DFT results

r2SCAN+rVV10 run on RhIrSe3 in R-3 finished: energy above the convex hull of competing phases = 30 meV/atom
Boltzmann equation in r2SCAN run on Cs2Ni2W3O12 in P2_13, temperature: 300 (remark: without scattering by spins) finished: orientation-averaged phonon thermal conductivity at 300 K from r²SCAN Boltzmann transport calculations = 0.86 W/(m·K), worst-direction phonon thermal conductivity kph at 300 K (Boltzmann transport, r2SCAN) = 0.86 W/(m·K), r2SCAN Boltzmann-transport lattice thermal conductivity anisotropy (highest/lowest direction) at 300 K = 1.00
PBEsol run on Sr2Cu3Zn8Al6 in R-3m finished: ρ = 5.69 g/cc, Fermi-level density of states = 0.24 per eV per atom
Boltzmann transport at a constant relaxation time (r2SCAN's bands fitted to HSE06's, with spin-orbit coupling) run on Li2LaScHg2Sb4 in P-3m1, temperature: 300, bands: hse06, doping: 20 finished: thermopower at 300 K for hole doping of 10²⁰ cm⁻³ within the constant scattering time approximation = 49 μV/K, hole conductivity effective mass m*c (p = 10²⁰ cm⁻³, T = 300 K) = 0.29 m_0, Nv*K* for holes (p = 10²⁰ cm⁻³, T = 300 K) = 1.4, p-type PF_max (300 K, τ = 10 fs) = 2.0 μW/(cm K²), maximum p-type power factor along the best axis at 300 K (τ = 10 fs) = 3.4 μW/(cm K²), p-type PF_best/PF_worst at 300 K and the optimal doping for the best axis = 1.4
r²SCAN run on Be16BC7 in R3m finished: K0 = 192 GPa
PBEsol run on Sn4As3Se in I4/mmm finished: atomic volume = 23.9 Å3/atom
r²SCAN run on Mg3InP3 in R3m, (10-14) surface (remark: may be polar) finished: surface energy = 0.86 J/m2
PBEsol run on LiAl3Si6 in Pmma finished: atomic volume = 18.4 Å3/atom
r²SCAN run on RhSbSe in Pca2_1 finished: K0 = 123 GPa
r²SCAN run on La3Ir in Pnma finished: net magnetization = 0.16 μB/atom
r2SCAN+DMFT on the frontier bands at 600 K, paramagnetic run on CuBeO2 in P4_2/mmc, bands: r2scan, kelvin: 600 finished: band gap in the paramagnetic state (frontier-band DMFT) = 3.8 eV, long-lived local moment along one axis from paramagnetic DMFT on the frontier bands = 1 Bohr magnetons
r2SCAN+rVV10 run on Ti3GeO8 in P-4m2, (100) facet finished: surface energy = 1.12 J/m2
r2SCAN+rVV10 run on In2SiTe in I-42d finished: ρ = 5.08 g/cc, energy above the convex hull of competing phases = 81 meV/atom, atomization energy per atom = 3.29 eV atom⁻¹
r2SCAN, from the Fermi surface run on Lu3SbTe2 in P-3m1 finished: average plasma frequency (r2SCAN) = 3.29 eV
r2SCAN+rVV10 run on SrPbNdCoTi2O9 in P3c1 (remark: 4f levels left out) finished: calculated band gap = 1.86 eV
r²SCAN run on HgGa2SiAs4 in I-42m, (101) facet finished: surface energy = 0.71 J/m2
r2SCAN+rVV10 run on Ca2GeSe3 in P-3m1 finished: ρ = 4.36 g/cc, energy above the convex hull of competing phases = 75 meV/atom, atomization energy per atom = 4.33 eV atom⁻¹
HSE06 run on Zr3SnO8 in Pc finished: net magnetization = 0.00 μB/atom
Boltzmann equation in PET-OMat, on a structure that the potential relaxed and DFT didn't run on Mg4NiO5 in Immm, temperature: 300 finished: orientationally averaged κph at T = 300 K from the BTE with MLIP force constants = 23.36 W/(m·K), κL along the highest-κL direction (BTE, MLIP, 300 K) = 28.57 W/(m·K), smallest principal value of the MLIP-based BTE lattice thermal conductivity tensor at 300 K = 20.12 W/(m·K), anisotropy factor κ_lat(max)/κ_lat(min) at T = 300 K from the BTE with MLIP force constants = 1.42, directionally averaged lattice thermal conductivity κL of the isotopically pure crystal at 300 K from the phonon BTE with an ML potential = 24.58 W/(m·K), mean frequency-normalised phonon linewidth at 300 K from MLIP-based Boltzmann transport = 1.11 %
r²SCAN run on NaSrCa2Nb4O12 in Pm finished: shear modulus = 86 GPa, Young's modulus of elasticity = 220 GPa
r²SCAN run on V3B4 in P-4m2 finished: ρ = 5.52 g/cc, energy above the convex hull of competing phases = -12 meV/atom, atomization energy per atom = 6.42 eV atom⁻¹, Fermi-level density of states = 0.30 per eV per atom [expt.: V3B4 (D7b, orthorhombic, Immm): density = 5.44 g/cm³ (calculated from the unit cell)]
r²SCAN run on ScMnCo4Al2 in R-3m, (01-18) facet finished: surface energy = 2.12 J/m2
r²SCAN run on Rb2ZnAlAs2Br in Cmme finished: κL along a at 300 K (BTE, r2SCAN) = 1.58 W/(m·K), lattice thermal conductivity along the b axis at 300 K (BTE, r2SCAN) = 0.50 W/(m·K), phonon thermal conductivity along the c axis at 300 K from r2SCAN Boltzmann transport calculations = 1.37 W/(m·K), Λ at κ_cum/κL = 0.5 (r2SCAN phonon BTE, 300 K) = 5.5 nm, isotopically pure average lattice thermal conductivity at 300 K (r2SCAN, BTE) = 1.16 W/(m·K), r2SCAN four-phonon scattering fraction for heat-carrying modes at 300 K = 21 %
Boltzmann equation in PET-OMat, on a structure that the potential relaxed and DFT didn't run on TiTaVO6 in P4_2nm, temperature: 300 finished: fractional contribution of the wave-like channel to κph at T = 300 K from the BTE using a machine-learning potential (MLP) = 34.79 %, fraction of the scattering of heat-carrying phonons arising from four-phonon (4ph) processes at 300 K in a Boltzmann transport calculation with a machine learning interatomic potential (MLIP) = 18.3 %, Λ50 at 300 K (phonon BTE, MLIP) = 6.2 nm, phonon thermal conductivity along a at 300 K from the BTE with MLIP force constants = 2.43 W/(m·K), b-axis lattice thermal conductivity at 300 K (machine-learned interatomic potential, phonon BTE) = 2.43 W/(m·K), lattice thermal conductivity κL in the c direction at 300 K from the phonon BTE with a machine learning interatomic potential = 3.01 W/(m·K)
HSE06 run on Rb2GeBr6 in Fm-3m finished: calculated band gap = 1.60 eV
r2SCAN+rVV10 run on BaCdTe2 in P3m1 finished: static k value = 13.2
PBEsol run on LuHf3Be4Ge4 in P-6m2 finished: ρ = 9.69 g/cc, energy above the convex hull of competing phases = 0 meV/atom, Fermi-level density of states = 0.22 per eV per atom
r²SCAN run on ErHgSn in P63mc, (10-11) surface finished: surface energy = 0.60 J/m2
r²SCAN run on AgZn2InS4 in I-42m finished: ρ = 4.56 g/cc, energy above the convex hull of competing phases = 18 meV/atom, atomization energy per atom = 3.26 eV atom⁻¹
HSE06 run on Co4Ge3Sb6Se3 in R-3 finished: calculated minimum direct band gap = 0.76 eV
r²SCAN run on Mg5Ag2Sb4 in P-42m finished: atomic volume = 26.7 Å3/atom
r²SCAN run on half-Heusler MnIrSb in F-43m finished: K0 = 138 GPa